Computed values

Calculations on the etch step (*Ge)2(*GeH)SiH + HCl(g) → (*Ge)(*GeH)SiHCl + *GeH (HCl breaking the Si-Ge back bond; Ge in place of three of the site's Si neighbours) on silicon (100)-(2×1) with a single hydrogen on each dimer atom (in-plane supercell area: 1.18 nm2) with rev-vdW-DF2//r2SCAN+rVV10 (remark: not checked against measurements) yield a reactant adsorption energy before reaction (negative means binding) of -0.17 eV and a reaction energy relative to the separated reactants, at the most favorable site found of -0.09 eV.

Calculations on the etch step (*O)3SiF + CF3(g) → (*O)2SiF• + *OCF3 (CF3• breaking the Si-O back bond, from the O side) on α-cristobalite SiO$_2$(101) with 4.9 × 10¹⁴ F atoms per cm² (in-plane supercell area: 1.63 nm2) with ωB97M-V//r2SCAN+rVV10 with a CCSD(T) cluster correction (remark: not checked against measurements) yield a reactant adsorption energy before reaction (negative means binding) of -0.20 eV.

Calculations on the reaction Ge2H6(g) → GeH3* + GeH3* (dissociative adsorption; the two halves go to facing atoms of two dimer rows) at whichever two nearby dimer atoms give the lowest path (bare Ge and bare Ge) on clean Si(001)-2×1, with its top three layers of Ge (2.36 nm² cell) with rev-vdW-DF2//r2SCAN+rVV10 (remark: not checked against measurements) yield a reactant adsorption energy (negative if bound) of -0.51 eV, an overall reaction energy, from the separated reactants to the product of -1.13 eV and a reaction energy relative to the separated reactants, product at the best site found of -1.58 eV.